Computed values

unpassivated (110) face of rutile-structured SnO₂, ordered monolayer of the carboxylic acid C12H24O2 (R-COOH → RCOO* + H*, R = undecyl, H* on a surface anion), 2.33 molecules per nm², 1 per cell
functional: BEEF-vdW on rev-vdW-DF2 geometries
remark: not checked against measurements; sensitive to the slab's thickness
average reaction energy per adsorbate (uncoated surface and gas as reference, negative = favourable): -2.91 eV

(111) face of bare platinum, ordered monolayer of the phosphonic acid C6H6F9O3P (R-PO(OH)2 → RPO3H* + ½ H2, R = 1H,1H,2H,2H-perfluorohexyl), 2.5 molecules per nm², 1 per cell
functional: r2SCAN+rVV10 on rev-vdW-DF2 geometries
remark: not checked against measurements
average reaction energy per adsorbate (uncoated surface and gas as reference, negative = favourable): -1.53 eV
work function of the bare surface: 5.83 eV

hydroxylated wurtzite ZnO(0001), with 5.6 bridging OH per nm², ordered monolayer of the aminosilane C14H16F17NSi (O-H* + R-SiMe2(NMe2) → O-SiMe2R* + HNMe2, R = 1H,1H,2H,2H-perfluorodecyl), 2.77 molecules per nm², 1 per cell
functional: rev-vdW-DF2
remark: not checked against measurements; the polar slab has an unscreened field
average reaction energy per adsorbate (uncoated surface and gas as reference, negative = favourable): -1.51 eV
ΔE_rxn per unit area (vs uncoated surface + gas, negative if exothermic): -4.2 eV/nm²

(111) face of bare iridium, ordered monolayer of the thiol C6H5F9S (R-SH → RS* + ½ H2, R = 1H,1H,2H,2H-perfluorohexyl), 3.14 molecules per nm², 2 per cell
functional: BEEF-vdW on rev-vdW-DF2 geometries
remark: not checked against measurements; a thicker slab probably binds a little more strongly
average reaction energy per adsorbate (uncoated surface and gas as reference, negative = favourable): -1.80 eV

(0001) face of bare ruthenium, ordered monolayer of the phosphonic acid C10H6F17O3P (R-PO(OH)2 → RPO3H* + ½ H2, R = 1H,1H,2H,2H-perfluorodecyl), 3.17 molecules per nm², 2 per cell
functional: optB88-vdW on rev-vdW-DF2 geometries
remark: not checked against measurements
average reaction energy per adsorbate (uncoated surface and gas as reference, negative = favourable): -3.16 eV

bare β-Ga2O3(010), ordered monolayer of the thiol C8H18S (R-SH → RS* + H*, R = octyl, H* on a surface anion), 1.46 molecules per nm², 1 per cell
functional: BEEF-vdW on rev-vdW-DF2 geometries
remark: not checked against measurements; the uncoated surface has a lower, rebuilt form
average reaction energy per adsorbate (uncoated surface and gas as reference, negative = favourable): -2.98 eV

bare Rh(111), ordered monolayer of the phosphonic acid C12H24F3O3P (R-PO(OH)2 → RPO3H* + ½ H2, R = 12,12,12-trifluorododecyl), 3.22 molecules per nm², 1 per cell
functional: rev-vdW-DF2
remark: not checked against measurements
average reaction energy per adsorbate (uncoated surface and gas as reference, negative = favourable): -2.42 eV
ΔE_rxn per unit area (vs uncoated surface + gas, negative if exothermic): -7.8 eV/nm²
work function of the bare surface: 5.46 eV

bare CoSi2(111), ending in a Si-Co-Si trilayer, ordered monolayer of the amine C8H19N (R-NH2 → RNH2*, R = octyl), 5.47 molecules per nm², 2 per cell
functional: BEEF-vdW on rev-vdW-DF2 geometries
remark: not checked against measurements; not every molecule is bonded to the surface
average reaction energy per adsorbate (uncoated surface and gas as reference, negative = favourable): -0.16 eV

clean NiAl(110), ordered monolayer of the thiol C4H10S (R-SH → RS* + ½ H2, R = butyl), 3.46 molecules per nm², 2 per cell
functional: optB88-vdW on rev-vdW-DF2 geometries
remark: not checked against measurements
average reaction energy per adsorbate (uncoated surface and gas as reference, negative = favourable): -1.45 eV

(111) face of bare silver, ordered monolayer of the phosphonic acid C6H7O3P (R-PO(OH)2 → RPO3H* + ½ H2, R = phenyl), 3.47 molecules per nm², 1 per cell
functional: r2SCAN+rVV10 on rev-vdW-DF2 geometries
remark: not checked against measurements
average reaction energy per adsorbate (uncoated surface and gas as reference, negative = favourable): -1.62 eV
work function of the bare surface: 4.57 eV

clean AlN(101̄0), ordered monolayer of the alcohol C12H26O (R-OH → RO* + H*, R = dodecyl, H* on a surface anion), 2.59 molecules per nm², 2 per cell
functional: BEEF-vdW on rev-vdW-DF2 geometries
remark: not checked against measurements
average reaction energy per adsorbate (uncoated surface and gas as reference, negative = favourable): -3.69 eV

(111) face of bare aluminum, ordered monolayer of the phosphonic acid C6H6F9O3P (R-PO(OH)2 → RPO3H* + ½ H2, R = 1H,1H,2H,2H-perfluorohexyl), 2.42 molecules per nm², 1 per cell
functional: optB88-vdW on rev-vdW-DF2 geometries
remark: not checked against measurements; a thicker slab binds a little more weakly
average reaction energy per adsorbate (uncoated surface and gas as reference, negative = favourable): -3.19 eV

bare RuAl(110), ordered monolayer of the alkyne C8H6 (R-C≡CH → RCC* + ½ H2, R = phenyl), 3.19 molecules per nm², 2 per cell
functional: r2SCAN+rVV10 on rev-vdW-DF2 geometries
remark: not checked against measurements; r2SCAN+rVV10's magnetism here may be an artefact
average reaction energy per adsorbate (uncoated surface and gas as reference, negative = favourable): -2.71 eV
work function of the bare surface: 4.82 eV

clean ZrN(100), ordered monolayer of the thiol C6H6S (R-SH → RS* + ½ H2, R = phenyl), 4.77 molecules per nm², 2 per cell
functional: r2SCAN+rVV10 on rev-vdW-DF2 geometries
remark: not checked against measurements
average reaction energy per adsorbate (uncoated surface and gas as reference, negative = favourable): -2.25 eV
work function of the bare surface: 2.31 eV

bare W(110), ordered monolayer of the carboxylic acid C12H25NO2 (R-COOH → RCOO* + ½ H2, R = 11-aminoundecyl), 3.54 molecules per nm², 1 per cell
functional: rev-vdW-DF2
remark: not checked against measurements; a carboxylate has bent over, and binds through its carbon too
average reaction energy per adsorbate (uncoated surface and gas as reference, negative = favourable): -3.22 eV
ΔE_rxn per unit area (vs uncoated surface + gas, negative if exothermic): -11.4 eV/nm²

bare tetragonal SrTiO3(001), SrO-ended, ordered monolayer of the sulfonic acid C6H6O3S (R-SO3H → RSO3* + H*, R = phenyl, H* on a surface anion), 4.95 molecules per nm², 3 per cell
functional: BEEF-vdW on rev-vdW-DF2 geometries
remark: not checked against measurements; includes a rearrangement of the surface
average reaction energy per adsorbate (uncoated surface and gas as reference, negative = favourable): -2.24 eV

pristine tetragonal W₂N (001), isostructural with β-Mo₂N, ordered monolayer of the amine C4H11N (R-NH2 → RNH2*, R = butyl), 3.64 molecules per nm², 2 per cell
functional: rev-vdW-DF2
remark: not checked against measurements; the uncoated surface has a lower, rebuilt form
average reaction energy per adsorbate (uncoated surface and gas as reference, negative = favourable): -1.61 eV
ΔE_rxn per unit area (vs uncoated surface + gas, negative if exothermic): -5.9 eV/nm²

unpassivated (110) face of rutile-structured GeO₂, ordered monolayer of the thiol C4H10S (R-SH → RS* + H*, R = butyl, H* on a surface anion), 4.2 molecules per nm², 3 per cell
functional: optB88-vdW on rev-vdW-DF2 geometries
remark: not checked against measurements; sensitive to the slab's thickness; not every molecule is bonded to the surface; protons moved, so the layer isn't quite the equation's product
average reaction energy per adsorbate (uncoated surface and gas as reference, negative = favourable): -1.55 eV

adsorbate-free α-Al₂O₃(11̄02), ordered monolayer of the sulfonic acid C6H6O3S (R-SO3H → RSO3* + H*, R = phenyl, H* on a surface anion), 2.74 molecules per nm², 2 per cell
functional: optB88-vdW on rev-vdW-DF2 geometries
remark: not checked against measurements
average reaction energy per adsorbate (uncoated surface and gas as reference, negative = favourable): -3.93 eV

(110) face of bare tantalum, ordered monolayer of the sulfonic acid C6H6O3S (R-SO3H → RSO3* + ½ H2, R = phenyl), 3.72 molecules per nm², 2 per cell
functional: rev-vdW-DF2
remark: not checked against measurements; a ring has leant over, and binds through its carbons
average reaction energy per adsorbate (uncoated surface and gas as reference, negative = favourable): -3.60 eV
ΔE_rxn per unit area (vs uncoated surface + gas, negative if exothermic): -13.4 eV/nm²

β-Si3N4(0001) with 6.0 OH and 6.0 NH per nm², ordered monolayer of the aminosilane C15H35NOSi (O-H* + R-SiMe2(NMe2) → O-SiMe2R* + HNMe2, R = 11-hydroxyundecyl), 2 molecules per nm², 1 per cell
functional: optB88-vdW on rev-vdW-DF2 geometries
remark: not checked against measurements; the uncoated surface has a lower, rebuilt form
average reaction energy per adsorbate (uncoated surface and gas as reference, negative = favourable): -2.09 eV

clean TiN(100), ordered monolayer of the phosphonic acid C18H39O3P (R-PO(OH)2 → RPO3H* + ½ H2, R = octadecyl), 3.2 molecules per nm², 2 per cell
functional: rev-vdW-DF2
remark: not checked against measurements
average reaction energy per adsorbate (uncoated surface and gas as reference, negative = favourable): -4.44 eV
ΔE_rxn per unit area (vs uncoated surface + gas, negative if exothermic): -14.2 eV/nm²
work function of the bare surface: 3.19 eV

bare (001) surface of the monoclinic polymorph of WO₃, ordered monolayer of the carboxylic acid C7H5F9O2 (R-COOH → RCOO* + H*, R = 1H,1H,2H,2H-perfluorohexyl, H* on a surface anion), 3.69 molecules per nm², 2 per cell
functional: rev-vdW-DF2
remark: not checked against measurements; protons moved, so the layer isn't quite the equation's product
average reaction energy per adsorbate (uncoated surface and gas as reference, negative = favourable): -1.76 eV
ΔE_rxn per unit area (vs uncoated surface + gas, negative if exothermic): -6.5 eV/nm²

(110)-oriented silicon passivated with one hydrogen atom on each topmost atom, ordered monolayer of the alkene C6H12 (Si-H* + R-CH=CH2 → Si-CH2CH2R*, R = butyl), 4.79 molecules per nm², 2 per cell
functional: BEEF-vdW on rev-vdW-DF2 geometries
remark: not checked against measurements
average reaction energy per adsorbate (uncoated surface and gas as reference, negative = favourable): -1.38 eV